First-principles data

According to DFT (r2SCAN), Ga2BP3 (P3m1) (at 1.5 GPa) has a calculated minimum direct band gap of 1.196 eV.
According to HSE06@PBE, a two-dimensional crystal of GaTe has a calculated minimum direct band gap of 2.338 eV.